Simulation summary

compound & symmetry & case & functional & remark & result \\
\hline
wurtzstannite copper zinc tin sulfide & - & hydrogen interstitial (H$_\text{i}$) & r2SCAN with HSE06 band edges & - & (+1/−1) transition level above the valence band 0.99 eV; (+1/−1) transition level below the conduction band 0.24 eV \\
HgCdO2 & R-3m & La on Hg's site & HSE06 & - & (+1/0) donor level above the valence band 1.68 eV; (+1/0) donor level below the conduction band 0.24 eV \\
monoclinic ZrO2 & P21/c & N on O's site next to Sc on Zr's site & HSE06 & N_O–Sc_Zr(+4) may not be converged; the host may rearrange around N_O–Sc_Zr(+3) & (+4/+3) transition level above the valence band 1.20 eV; (+4/+3) transition level below the conduction band 4.01 eV \\
olivine-type magnesium thioaluminate & - & hydrogen interstitial (H$_\text{i}$) & DD-RSH-CAM & - & (+1/−1) transition level above the valence band 2.79 eV; (+1/−1) transition level below the conduction band 1.94 eV \\